Relaxed structures from a DFT study of a free-standing (011) film of 8 cation layers cut from non-polar orthorhombic (Pbcn) ZrO2; indexed on a 5.0 × 5.6 × 5.2 Å cell, bare

They can include metastable forms, forms that only their symmetry keeps from distorting, and reference structures, such as a clean host or a free molecule. Many lattices were held, and may come from another functional. Learned potentials proposed many of the starting structures, and made any amorphous part.

A film (32 O and 16 Zr atoms), relaxed in r2SCAN+rVV10:
48
Lattice="5.0287 0 0 0 7.6415 0 0 0 27.8" pbc="T T F"
O 0.848 7.447 7.02
O 3.517 2.773 7.258
O 1.105 4.097 7.612
Zr 4.757 1.365 7.783
Zr 0.08 5.786 7.812
O 3.581 7.354 8.009
Zr 2.502 3.465 8.896
O 1.212 1.663 9.176
O 3.817 4.944 9.244
O 1.062 6.145 9.528
Zr 2.437 0.008 9.646
O 3.747 1.794 9.699
O 1.391 3.722 10.837
O 3.693 6.998 11.055
Zr 0.201 2.059 11.242
Zr 4.961 5.413 11.203
O 1.388 0.397 11.467
O 3.98 3.739 11.688
O 1.299 5.642 12.742
O 3.985 1.366 12.798
Zr 2.696 7.498 12.99
Zr 2.479 3.957 13.083
O 1.234 2.39 13.171
O 3.811 5.777 13.282
O 1.297 7.626 14.522
O 3.746 3.371 14.631
Zr 4.994 1.806 14.718
Zr 0.18 5.905 14.813
O 1.468 4.395 15.003
O 3.813 0.122 15.058
O 1.464 2.022 16.115
O 3.899 5.366 16.334
Zr 2.444 0.347 16.598
Zr 2.714 3.703 16.559
O 1.178 6.403 16.748
O 3.904 2.038 16.964
O 1.23 3.966 18.102
Zr 4.95 5.752 18.157
O 3.576 7.259 18.274
O 1.304 0.818 18.557
O 3.724 4.098 18.623
Zr 5.013 2.295 18.903
O 1.066 6.049 19.792
Zr 2.24 4.395 20.017
Zr 2.594 7.616 19.989
O 3.619 1.665 20.19
O 1.001 2.987 20.543
O 3.361 5.954 20.78

A film (32 O and 16 Zr atoms), relaxed in r2SCAN+rVV10:
48
Lattice="5.0287 0 0 0 7.6415 0 0 0 29.2" pbc="T T F"
O 1.092 2.086 7.022
O 3.915 4.85 7.384
Zr 2.533 3.404 7.505
O 1.023 6.95 8.091
Zr 0.257 1.065 8.544
O 3.593 2.371 8.745
Zr 4.944 5.55 8.944
O 1.467 4.036 9.027
O 3.862 7.281 9.437
O 1.374 1.383 10.159
O 3.898 4.693 10.621
Zr 2.564 3.196 10.687
O 1.139 6.009 10.871
Zr 2.543 7.459 10.957
O 3.646 1.658 11.456
O 1.142 3.427 12.082
Zr 0.013 5.289 12.431
O 3.647 6.762 12.572
O 1.362 0.392 12.802
Zr 0.004 1.89 12.921
O 3.846 3.757 13.258
O 1.36 5.495 13.968
Zr 2.493 7.325 14.392
O 3.878 1.196 14.493
O 1.14 2.474 14.705
Zr 2.525 3.986 14.806
O 3.656 5.816 15.231
O 1.169 7.554 15.938
Zr 5.014 1.779 16.278
O 3.655 3.276 16.396
O 1.369 4.548 16.626
Zr 5.005 6.023 16.768
O 3.875 0.242 17.118
O 1.371 2.01 17.744
Zr 2.474 3.852 18.24
O 3.879 5.302 18.328
Zr 2.455 0.474 18.514
O 1.12 6.619 18.577
O 3.644 2.288 19.042
O 1.157 4.031 19.761
O 3.552 7.276 20.173
Zr 0.076 5.762 20.255
O 1.427 1.299 20.456
Zr 4.763 2.605 20.656
O 3.998 4.362 21.111
Zr 2.487 0.266 21.696
O 1.105 6.461 21.814
O 3.929 1.584 22.178

A film (32 O and 16 Zr atoms), relaxed in r2SCAN+rVV10:
48
Lattice="5.0287 0 0 0 7.6415 0 0 0 28.5" pbc="T T F"
O 1.203 2.218 6.992
O 4.106 4.987 7.341
Zr 2.652 3.58 7.454
Zr 0.32 1.34 8.569
O 1.417 7.273 8.586
O 3.613 2.49 8.692
Zr 0.076 5.731 8.943
O 1.566 4.179 8.952
O 4.001 7.455 9.253
O 1.203 1.713 10.322
O 4.007 4.86 10.415
Zr 2.448 7.6 10.611
Zr 2.627 3.445 10.745
O 1.252 5.949 10.859
O 3.576 1.73 11.216
O 1.238 3.601 12.21
O 3.6 6.918 12.213
Zr 4.975 5.475 12.386
Zr 0.086 1.904 12.539
O 1.283 0.285 12.606
O 3.766 3.799 12.745
O 1.264 5.561 13.983
O 3.858 1.354 14.065
Zr 2.588 7.406 14.137
O 1.174 2.31 14.435
Zr 2.441 3.902 14.363
O 3.764 5.746 14.518
O 1.264 7.509 15.756
O 3.746 3.38 15.894
Zr 4.945 1.762 15.962
Zr 0.055 5.833 16.113
O 3.792 0.066 16.29
O 1.429 4.388 16.286
O 1.454 1.935 17.285
O 3.778 5.358 17.64
Zr 2.403 0.22 17.756
Zr 2.582 3.707 17.889
O 1.023 6.446 18.084
O 3.826 1.953 18.178
O 1.029 3.852 19.248
O 3.464 7.128 19.548
Zr 4.954 5.575 19.557
O 1.416 1.175 19.808
Zr 4.709 2.325 19.931
O 3.613 4.034 19.914
Zr 2.378 0.085 21.046
O 0.923 6.32 21.159
O 3.826 1.448 21.508
